Simulation summary

1. Sr2InGa2 (C2/m): r2SCAN reflectance (450 nm) 57 %, reflectance (550 nm) 55 %, reflectance (633 nm) 54 %, reflectance (650 nm) 54 %
2. tetragonal Co5PdPt2 (I4/mmm, #139): r2SCAN reflectance (450 nm) 64 %, reflectance (550 nm) 66 %, reflectance (633 nm) 66 %, reflectance (650 nm) 66 %
3. tetragonal ordered Ta0.5Nb2.5Pt (P-4m2, #115): r2SCAN reflectance (450 nm) 68 %, reflectance (550 nm) 65 %, reflectance (633 nm) 65 %, reflectance (650 nm) 65 %
4. monoclinic Cu6AuZn2 (C2/m, #12): r2SCAN reflectance (450 nm) 47 %, reflectance (550 nm) 73 %, reflectance (633 nm) 91 %, reflectance (650 nm) 93 %
5. rhombohedral MgAg3Al3 (R-3, #148): r2SCAN reflectance (450 nm) 63 %, reflectance (550 nm) 50 %, reflectance (633 nm) 45 %, reflectance (650 nm) 45 %
6. rhombohedral YSc2HfRh4 (R-3m, #166): r2SCAN reflectance (450 nm) 33 %, reflectance (550 nm) 40 %, reflectance (633 nm) 51 %, reflectance (650 nm) 51 %
7. Ti3Nb2Mo3 (Immm): r2SCAN reflectance (450 nm) 56 %, reflectance (550 nm) 60 %, reflectance (633 nm) 61 %, reflectance (650 nm) 61 %
8. orthorhombic LaMg7Al5 (Imm2, #44): r2SCAN reflectance (450 nm) 74 %, reflectance (550 nm) 76 %, reflectance (633 nm) 77 %, reflectance (650 nm) 77 %
9. rhombohedral Mg4Rh3Au (R-3m, #166): r2SCAN reflectance (450 nm) 54 %, reflectance (550 nm) 63 %, reflectance (633 nm) 64 %, reflectance (650 nm) 64 %
10. hexagonal YPt6B2 (P6/mmm, #191): r2SCAN reflectance (450 nm) 58 %, reflectance (550 nm) 54 %, reflectance (633 nm) 50 %, reflectance (650 nm) 51 %
11. Ca2Ir5Ga4 (Fmmm): r2SCAN reflectance (450 nm) 47 %, reflectance (550 nm) 52 %, reflectance (633 nm) 59 %, reflectance (650 nm) 60 %
12. tetragonal Pd9Ga2Bi (P4/mmm, #123): r2SCAN reflectance (450 nm) 64 %, reflectance (550 nm) 65 %, reflectance (633 nm) 66 %, reflectance (650 nm) 67 %
13. orthorhombic Sr4RhCu3 (Pmm2, #25): r2SCAN reflectance (450 nm) 46 %, reflectance (550 nm) 50 %, reflectance (633 nm) 51 %, reflectance (650 nm) 52 %
14. shandite-type Rh3Pb2S2: r2SCAN reflectance (450 nm) 44 %, reflectance (550 nm) 43 %, reflectance (633 nm) 49 %, reflectance (650 nm) 50 %
15. hexagonal La5Ge3C (P6_3/mcm, #193): r2SCAN reflectance (450 nm) 45 %, reflectance (550 nm) 46 %, reflectance (633 nm) 44 %, reflectance (650 nm) 43 %
16. tetragonal ScRuZn2 (I4/mmm, #139): r2SCAN reflectance (450 nm) 57 %, reflectance (550 nm) 51 %, reflectance (633 nm) 45 %, reflectance (650 nm) 45 %
17. Pt7InGe2 (I4/mmm): r2SCAN reflectance (450 nm) 57 %, reflectance (550 nm) 59 %, reflectance (633 nm) 62 %, reflectance (650 nm) 62 %
18. monoclinic TiWC (P2_1/c, #14): r2SCAN reflectance (450 nm) 51 %, reflectance (550 nm) 50 %, reflectance (633 nm) 51 %, reflectance (650 nm) 51 %
19. Co2Pd2Pt (Immm): r2SCAN reflectance (450 nm) 63 %, reflectance (550 nm) 65 %, reflectance (633 nm) 67 %, reflectance (650 nm) 68 %
20. orthorhombic La2NiRu2 (Immm, #71): r2SCAN reflectance (450 nm) 59 %, reflectance (550 nm) 59 %, reflectance (633 nm) 58 %, reflectance (650 nm) 58 %
21. orthorhombic In (indium) (Fmmm, #69): r2SCAN reflectance (450 nm) 87 %, reflectance (550 nm) 84 %, reflectance (633 nm) 85 %, reflectance (650 nm) 86 %
22. AcSbS (P4/nmm): r2SCAN+rVV10 reflectance (450 nm) 30 %, reflectance (550 nm) 37 %, reflectance (633 nm) 51 %, reflectance (650 nm) 55 %
23. Pd3GaBi2 (Cmc21): r2SCAN reflectance (450 nm) 56 %, reflectance (550 nm) 59 %, reflectance (633 nm) 64 %, reflectance (650 nm) 64 %
24. PtCuIn (P4/nmm): r2SCAN reflectance (450 nm) 54 %, reflectance (550 nm) 65 %, reflectance (633 nm) 74 %, reflectance (650 nm) 76 %
25. orthorhombic YCu3Zn2 (Cmmm, #65): r2SCAN reflectance (450 nm) 44 %, reflectance (550 nm) 70 %, reflectance (633 nm) 79 %, reflectance (650 nm) 79 %
26. Ta4ZnAlC2 (P-6m2): r2SCAN reflectance (450 nm) 42 %, reflectance (550 nm) 44 %, reflectance (633 nm) 52 %, reflectance (650 nm) 54 %
27. tetragonal Fe2RhPt (P4/mmm, #123): r2SCAN reflectance (450 nm) 67 %, reflectance (550 nm) 68 %, reflectance (633 nm) 66 %, reflectance (650 nm) 67 %
28. rhombohedral Y8NTe4Se3 (R-3m, #166): r2SCAN+rVV10 reflectance (450 nm) 23 %, reflectance (550 nm) 33 %, reflectance (633 nm) 40 %, reflectance (650 nm) 43 %
29. tetragonal Mg3Pd12Bi (P4/mmm, #123): r2SCAN reflectance (450 nm) 62 %, reflectance (550 nm) 61 %, reflectance (633 nm) 61 %, reflectance (650 nm) 61 %
30. Ca4ZrPd5 (P4/mmm): r2SCAN reflectance (450 nm) 45 %, reflectance (550 nm) 62 %, reflectance (633 nm) 70 %, reflectance (650 nm) 71 %
31. La2PtAg (P21/m): r2SCAN reflectance (450 nm) 39 %, reflectance (550 nm) 45 %, reflectance (633 nm) 53 %, reflectance (650 nm) 54 %
32. Sc2AgSi2 (P4/mbm): r2SCAN reflectance (450 nm) 48 %, reflectance (550 nm) 49 %, reflectance (633 nm) 47 %, reflectance (650 nm) 47 %